DFT results

formula; case; functional; remark; shortest Ge–Ge bond length [Å]; longest Ge–Ge bond length [Å]; Ge–Si(ads) bond length [Å]
Ge(100)-p(2×2) (clean, buckled dimers); "surface Ge atom (bonded to 3 Ge, and to Si of the adsorbate; 0.5 Å below the adsorbate-free surface's top heavy atom) beside reacted SiI4 (split into I2Si (on Ge) and 2 × I (on Ge)), surface coverage 0.78 nm⁻²"; r2SCAN+rVV10; other products may be lower; 2.43; 2.51; 2.48